{"compound": "SiO₂(101) (α-cristobalite, 4.9 single silanols/nm²)", "system": "band of the antisymmetric C-H stretch of CH3 bonded to N (the lower in wavenumber of 2 such; 5 modes per cell) at the reacting site before the step O-Hf(C5H5)(NMe2)2* → O-HfH(C5H5)(NMe2)* + MeN=CH2 (earlier: HfCp(NMe2)3 binds at O-H and loses NMe2 as HNMe2), A_cell = 1.6 nm²", "method": "PBEsol", "remark": "not checked against measurements; rough, from few k-points", "in-plane IR intensity per cell (x + y) [km/mol]": 130}
{"compound": "bare silicon (001) surface with a 2×1 reconstruction", "system": "band of the antisymmetric P-H stretch of PH2 bonded to Ge (one mode per cell) at the reacting site after the step PH3(g) → PH2* + H* (at the two atoms of one dimer (bare Ge and bare Ge)), A_cell = 2.4 nm²", "method": "rev-vdW-DF2", "remark": "not checked against measurements; the product may have lower forms", "infrared band strength per cell for out-of-plane polarisation [km/mol]": 2.3}